r2SCAN gives the (10-12) surface of ThHg2 (P63/mmc) a molecular NH3 adsorption energy (DFT, r2SCAN) of -1.17 eV.